DFT results

SrLa5In4 (space group P4/mmm, no. 123), (110) slab, 5.5 Å thick film by PBEsol -> average DOS within approximately ±0.2 eV of the Fermi level 1.151 states/eV per atom
Ba2N2F (space group C2/c) by PBEsol -> average DOS within approximately ±0.2 eV of the Fermi level 0.383 states/eV per atom, Voigt–Reuss–Hill shear modulus 20.69 GPa, polycrystalline Young's modulus (Hill) 53.61 GPa, Voigt-Reuss-Hill Poisson ratio ν_VRH 0.296, v_L (polycrystal) 3.574 km/s, polycrystalline shear wave velocity 1.925 km/s
LaYCu2O4 (space group P-3m1), (11-20) surface, 9.2 Å film by PBEsol -> ionization potential 3.56 eV
Ti2CoIn (space group C2/m), (100) surface, 12.3 Å film by WC -> average DOS within approximately ±0.2 eV of the Fermi level 0.865 states/eV per atom
InAlO3 (space group Pnma), (100) surface, 10.5 Å film by HSE06 -> mean nearest-neighbour distance 1.911 Å, slab thickness between the outermost nuclei 9.639 Å, minimum nearest-neighbour distance 1.785 Å
CsCu3STe (space group Cm, no. 8) by HSE06 (remark: doubtful: it relaxed to a cell whose proportions differ from the given one's by over 8%) -> atomic volume 32.3 Å^3/atom
LaPtAlSi2 (space group I4mm, no. 107), (100) slab, 6.5 Å thick film by r2SCAN -> surface energy σ 1.11 J m⁻²
oP10-FeB4, iron-site nickel, 1 out of 8 by PET-OMat-S (machine-learned potential) -> energy of substitution 1.42 eV
Ba2CaRuO6 (space group Fm-3m, no. 225), (110) slab, 11.7 Å thick film by vdW-DF2 (remark: not the ground state; doubtful: it includes the strain energy of another functional's geometry) -> surface energy σ 1.16 J m⁻²
LaNi4B (space group P6/mmm, no. 191) by r²SCAN+SOC -> average DOS within approximately ±0.4 eV of the Fermi level 0.552 states/eV per atom
Ta2VO6 (space group P-31m, no. 162), (11-20) slab, 7.7 Å thick film by r2SCAN -> magnetic moment per atom 0.26 μB/atom
Al2TeSe4 (space group I4/m, no. 87) by sX-LDA -> m_e* 0.73 mₑ
Nb2Mo2O11 (space group R-3m), sheet, 1 layer by HSE12 -> m_e* 0.56 mₑ
Cu3Si, thin film exposing the (0001) face, around 8 Å in thickness by PBEsol -> average DOS within approximately ±0.2 eV of the Fermi level 0.277 states/eV per atom
Ti2ZnN, thin film exposing the (10-10) face, thickness ≈ 13 Å, Cr substituted for the outermost Ti by HSE06 -> calculated electronic band gap 0.00 eV
AgGa2Se4 (space group P-42m, no. 111), silver-site indium, 1 out of 4 by r²SCAN+SOC (remark: doubtful: it includes the strain energy of another functional's geometry) -> energy of substitution -1.99 eV
TiMo3 (space group Cmmm, no. 65), (100) slab, 9.4 Å thick film by LDA -> average DOS within approximately ±0.2 eV of the Fermi level 1.060 states/eV per atom
CsYIn2Cl6 (space group R3), neutral Y-on-In antisite (site 2 of 2), 30-atom cell, from the pure elements by PBEsol -> formation energy -0.13 eV
In4Al4PAs7 (space group R3m), neutral In vacancy (site 1 of 4), 48-atom cell, from the pure elements by r²SCAN+D3(BJ) (remark: doubtful: it includes the strain energy of another functional's geometry) -> formation energy 3.79 eV
TiSnSe4 (space group C2/m, no. 12), two-dimensional structure, layer count 4 by HSE06+D3(BJ) -> calculated electronic band gap 0.00 eV
Zr4N5 (space group I4/m, no. 87), (100) slab, 7.2 Å thick film by r2SCAN -> average DOS within approximately ±0.2 eV of the Fermi level 0.175 states/eV per atom
D022 NbAl3 (space group I4/mmm, no. 139), aluminum-site vanadium (site 2 of 2), 1 out of 27 by HSE06 -> average DOS within approximately ±0.4 eV of the Fermi level 0.144 states/eV per atom, spin polarization near E_F 41.89 %, net spin magnetization integrated over the cell 1.83 μB, largest local magnetic moment (spin contribution) 2.121 μB
AgPbSeF (space group P4/nmm, no. 129), (101) slab, 11.2 Å thick film by HSE06 -> ionization potential 5.54 eV
LiLa2RuO6 (space group P21/c, no. 14), neutral antisite lithium on the lanthanum sublattice, supercell size: 40 atoms, reference: pure elements by r²SCAN+D3(BJ) (remark: not the ground state; doubtful: it includes the strain energy of another functional's geometry) -> formation energy 7.88 eV
La2Ni3Si2 (space group C2/m, no. 12), (100) slab, 9.5 Å thick film by r²SCAN+rVV10 -> E_vac − E_F 2.45 eV
WTiSi2C4 (space group P3m1, no. 156), (11-20) slab, 6.3 Å thick film by rev-vdW-DF2 -> ionization potential 4.62 eV
In5GaP4Sb2 (space group C222, no. 21), neutral antisite antimony on the phosphorus sublattice, supercell size: 24 atoms, reference: pure elements by PBEsol (remark: doubtful: it relaxed to a cell whose proportions differ from the given one's by over 8%) -> formation energy 0.45 eV
GeSb2Se2Te2 (space group R-3m), (10-11) surface, 7.1 Å film by PBEsol -> calculated electronic band gap 0.00 eV
La3Zn2Sn2 (space group Immm, no. 71), neutral tin self-interstitial, supercell size: 35 atoms, reference: pure elements by optB88-vdW (remark: doubtful: it includes the strain energy of another functional's geometry) -> formation energy 0.04 eV
Al4PAs2Sb (space group I-42m, no. 121), (100) slab, 5.7 Å thick film by r2SCAN -> calculated smallest direct gap 0.867 eV
Sc5GeTe4 (space group I4/m, no. 87) by optPBE-vdW (remark: doubtful: it includes the strain energy of another functional's geometry) -> formation energy per atom -1.13 eV atom⁻¹
Sc3ZnO (space group P63/m, no. 176), neutral oxygen vacancy, simulation box of 30 atoms by r2SCAN -> average DOS within approximately ±0.4 eV of the Fermi level 0.873 states/eV per atom